Computed values

compound  symmetry  system  functional  remark  result
La3Te2S  #164  V_La⁰ defect (next to 6 Te), cell size N_atoms = 24  HSE06  -  D(E) averaged from about 0.4 eV below to about 0.4 eV above EF 0.399 states/eV per atom
AuBO2  #15  -  BLYP+D3(BJ)  doubtful: it relaxed to a cell whose proportions differ from the given one's by over 8%  heat of formation -1.37 eV/atom